Calculated properties

HSE06 hybrid DFT predicts that Br substituting for Se (BrSe) in BeAg₂SiSe₄ (I4̄, #82) (1 in 16) has a cell length a of 5.905 Å, a lattice parameter c of 10.50 Å, an average of the 4 shortest interatomic distances from the doping site of 2.717 Å and a change in cell volume per atom of 1.914 %.

r2SCAN meta-GGA gives Ni₆AgS₈ (R3̄, #148) a cell length a of 9.052 Å and a lattice parameter c of 10.20 Å.